With HSE06, we obtain for orthorhombic Ca1 Y1 Zn4 (space group Immm) a N(E) within ~0.4 eV of EF of 0.489 states/eV per atom.

Calculations on the (110) surface of orthorhombic Ba1 Sn2 Te3 (space group Pmc2₁) (12.3 Å slab) with LDA yield an electron affinity of 4.24 eV.